DFT results

| Compound | Case | Method | Remark | Log10 of the uptake rate on TiSi2(001) over that on SiO2 (350 °C) |
|---|---|---|---|---|
| bare C54-TiSi2(001) versus amorphous SiO2 with 4.1 OH per nm² | initial uptake of tricarbonyl(trimethylenemethane)ruthenium after the inhibitor butylphosphonic acid (100 Pa; a layer with a one-molecule gap in each cell wherever it stays), precursor at 10 Pa | transition-state theory on r2SCAN+rVV10 (no better than guessing on published processes) | this method missed its lab check on sticking probabilities; first steps on ideal surfaces, not a film's selectivity; one patch of a glass that a learned potential made; the reference surface relaxed to a lower form; the slab has a lower form; this approach missed its lab check on selectivity; uptake on SiO2 may be too high; uptake on TiSi2(001) is rough | -1.4 |